At the r2SCAN+U level, Rb<sub>3</sub>CrF<sub>6</sub> (space group Fm-3m) shows a density of states effective mass for electrons of 6.3 m_e, a conduction-band effective DOS at 300 K of 3.9e+20 per cm³, an E(next same-spin CB) − E(lowest CB) of 0.00 eV, a separation between the spin-up and spin-down conduction band minima of 0.56 eV, a hole effective mass of 41 m_e and a hole density-of-states effective mass of 32 m_e.